DFT results

crystal & symmetry & theory & remark & E_f [eV atom⁻¹] \\
\hline
rhombohedral Pb₂Au₂Mg₂Sr & R3̄m & rMS-RPBEl & - & -0.46 \\
tetragonal Sn₅Co₄Fe & P4/mmm & SevenNet-l3i5 (machine-learned potential) & - & 0.13 \\
MgTaRuAu & F-43m & LDA & - & -0.13 \\
Fe7Pt & I4/mmm & RPA@PBEsol & doubtful: it includes the strain energy of another functional's geometry & -0.12 \\
cubic PbSc₄Te₃ & Pm3̄m & r2SCAN & - & -1.14 \\
tetragonal Pt₇LuCa₂P₃ & I4̄m2 & SevenNet-l3i5 (machine-learned potential) & - & -1.08 \\
WNi7 & P-6m2 & SCAN & doubtful: it includes the strain energy of another functional's geometry & 0.05 \\
monoclinic C₇H₅As & Pc & r²SCAN+rVV10 & - & 0.28 \\
rhombohedral Cd₆MgTe₇ & R3m & PET-MAD-S 1.6+D3(BJ) (machine-learned potential) & - & -0.62 \\
tetragonal Bi₃S₃O₂ & I4/mmm & r²SCAN+D3(BJ) & - & -0.88 \\
CaCoGe & P4/nmm & LAK & doubtful: it includes the strain energy of another functional's geometry & -0.25 \\
tetragonal Ag₄Pt₅Rh & P4/mmm & SOGGA & doubtful: it includes the strain energy of another functional's geometry & 0.06 \\